DFT results

We ran HSE06 on an As substitutional on Al in alpha-AlF3 [R-3c] and found that its distance from the As atom to its nearest neighbour, F (charge +2) is 1.73 Å, its displacement of the As atom from the lattice site (charge +2) is 0.00 Å, its distance from the As atom to its nearest neighbour, F (charge 0) is 1.99 Å, its displacement of the As atom from the lattice site (charge 0) is 0.01 Å, its distance from the As atom to its nearest neighbour, F (charge -1) is 2.04 Å and its displacement of the As atom from the lattice site (charge -1) is 0.01 Å.